Computed values

| formula | system | method | remark | reaction threshold energy from thermochemistry at 0 K [eV] |
|---|---|---|---|---|
| gas-phase dissociative electron attachment e⁻ + Hf(MeCp)2Me → Hf(MeCp)2⁻ + CH3 | - | r²SCAN-D4//ωB97X-D3(BJ) | not checked against measurements | 2.69 |
| the gas-phase dissociative electron attachment e⁻ + MgMe(OH) → MgMe⁻ + OH | - | CCSD(T)//ωB97X-D3(BJ) | not checked against measurements | 3.90 |
| gas-phase dissociative ionization e⁻ + 1-C4H8 → allyl + CH3⁺ + 2 e⁻ | parent molecule: 1-butene, allyl: allyl radical | ωB97M-V//ωB97X-D3(BJ) | - | 12.91 |
| gas-phase DI process e⁻ + CF₃SF₅ → SF₄CF₃⁺ (weakly associated fragments) + F + 2e⁻ | parent molecule: trifluoromethylsulfur pentafluoride | r²SCAN-D4//ωB97X-D3(BJ) | not checked against measurements | 11.28 |
| gas-phase dissociative electron attachment e⁻ + GeH(OMe)2 → GeH(OMe)⁻ + OCH3 | - | PBE0-D3(BJ)//ωB97X-D3(BJ) | not checked against measurements | 1.38 |
| gas-phase dissociative ionization e⁻ + RuCpCl(CO)2 → RuCpCl(CO)⁺ + CO + 2 e⁻ | - | B2GP-PLYP-D3(BJ)//ωB97X-D3(BJ) | not checked against measurements | 9.67 |
| the gas-phase ion-pair formation e⁻ + Sn(hmds)2 → Sn(hmds)⁺ + hmds⁻ + e⁻ | hmds: bis(trimethylsilyl)amido | ωB97M-V//ωB97X-D3(BJ) | not checked against measurements | 6.51 |
| reaction MoCl₃Br(g) + e⁻ → MoCl₂Br⁺(g) + Cl⁻(g) + e⁻ | - | PBE0-D3(BJ)//ωB97X-D3(BJ) | not checked against measurements | 8.78 |
| gas-phase dissociative electron attachment e⁻ + SiH3(tBu) → SiH2(tBu)⁻ + H | - | CCSD(T)//ωB97X-D3(BJ) | not checked against measurements | 2.58 |
| the gas-phase dissociative electron attachment e⁻ + AlCl2(OiPr) → AlCl2⁻ + OiPr | - | B2GP-PLYP-D3(BJ)//ωB97X-D3(BJ) | not checked against measurements | 2.69 |
| gas-phase reaction e + GeF₃Br → GeF₂Br + F⁺ + 2e | - | ωB97M-V//ωB97X-D3(BJ) | not checked against measurements | 22.54 |
| gas-phase ion-pair formation e⁻ + ZrEtCl → ZrCl⁺ + C2H5⁻ + e⁻ | - | CCSD(T)//ωB97X-D3(BJ) | not checked against measurements; a ground state's spin is unsure | 9.78 |
| SiF₂⁻ formation by electron attachment to gas-phase SiF₂I with loss of a neutral iodine atom | - | r²SCAN-D4//ωB97X-D3(BJ) | not checked against measurements | 1.02 |
| reaction InCl₂Br(g) + e⁻ → InCl₂⁺(g) + Br⁻(g) + e⁻ | - | CCSD(T)//ωB97X-D3(BJ) | not checked against measurements | 8.05 |
| Fe(CO)₂ + H⁻ channel of DEA to gaseous FeH(CO)₂ | - | ωB97M-V//ωB97X-D3(BJ) | not checked against measurements; the double hybrid and the other functionals disagree; a ground state's spin is unsure | 1.72 |
| fragmentation of an isolated IrI(CO)₃ molecule into IrI(CO)₂⁻ and CO upon electron attachment | - | CCSD(T)//ωB97X-D3(BJ) | not checked against measurements | -0.73 |